Formula & Symmetry & Theory & Remark & Magnetization M [μB/atom] \\
\hline
PrPtSi & #109 & r2SCAN & 4f moments left out & 0.00 \\
O₄₈Pb₁₅Sb₈Tm₈Zn & #1 & r²SCANh & 4f moments left out & 0.00 \\